r2SCAN meta-GGA predicts that O at the Σ13 (431) symmetric tilt boundary with a [-111] tilt axis in bcc molybdenum (interstitially segregated, 0.99 solute atoms per square nanometre) has a minimum O-Mo distance of 2.07 Å, a net Bader charge of the O solute atom of -1.24 e and an extra boundary-normal displacement of the grains compared with the clean boundary (positive = expansion) of 0.05 Å.